When the (0001) surface of Nb$_{3}$Te$_{4}$ (P6$_{3}$/m) (7.3 Å film) is calculated with optB88-vdW (remark: doubtful: it includes the strain energy of another functional's geometry), the surface energy γ is 0.92 J/m². When a neutral Mg antisite on the In site (next to 10 In and 2 Mg) in MgIn$_{5}$ (P-62m) (36-atom cell) is calculated with PBE, the average outward relaxation of the first-neighbor shell around the defect is -0.028 Å and the largest atomic shift in the host crystal is 0.209 Å.